DFT results

MgCd3S3Se (11-20) (P3m1), 10.4 Å thick
functional: HSE06
calculated energy band gap: 2.7 eV

YRh2B2C (Fmmm)
functional: r2SCAN
calculated energy band gap: 0.0 eV